First-principles data

Mg2Ag2In [P4/mbm], (100) surface, 11.3 Å film
functional: r2SCAN meta-GGA
mean NN distance: 2.805 Å
film thickness t from the outermost nuclear positions: 9.671 Å
shortest nearest-neighbor distance: 2.755 Å

Sc3RuAg2, thin film exposing the (110) face, ≈9-Å-thick layer with the outermost Ag substituted by Cd, indices in the ordered crystal's lattice basis
functional: GGA-PBEsol
mean NN distance: 2.786 Å
thickness between the outermost atoms: 7.069 Å
distance from a substituted site to the nearest host atom in the film: 2.939 Å

orthorhombic CoSe2 [Pnnm], (010) surface, 14.3 Å film
functional: r2SCAN meta-GGA
mean NN distance: 2.327 Å
film thickness t from the outermost nuclear positions: 13.29 Å
shortest nearest-neighbor distance: 2.235 Å

Ag3Cu2 [No. 123], (101) face, 11.1 Å thick film
functional: r2SCAN meta-GGA
mean NN distance: 2.619 Å
film thickness t from the outermost nuclear positions: 10.70 Å
shortest nearest-neighbor distance: 2.415 Å

Y2RhSi2 [No. 12], (010) face, 4.2 Å thick film
functional: r2SCAN meta-GGA
mean NN distance: 2.540 Å
film thickness t from the outermost nuclear positions: 2.300 Å
shortest nearest-neighbor distance: 2.331 Å

CsAlSe2 [No. 40], (110) face, 8.3 Å thick film
functional: HSE06 hybrid DFT
mean NN distance: 2.607 Å
film thickness t from the outermost nuclear positions: 7.572 Å
shortest nearest-neighbor distance: 2.202 Å

TiPd [No. 11], (010) face, 9.0 Å thick film
functional: r2SCAN meta-GGA
mean NN distance: 2.636 Å
film thickness t from the outermost nuclear positions: 6.816 Å
shortest nearest-neighbor distance: 2.601 Å

BaPdSiGe2 [I4mm], (100) surface, 4.5 Å film
functional: r2SCAN meta-GGA
mean NN distance: 2.654 Å
film thickness t from the outermost nuclear positions: 2.986 Å
shortest nearest-neighbor distance: 2.439 Å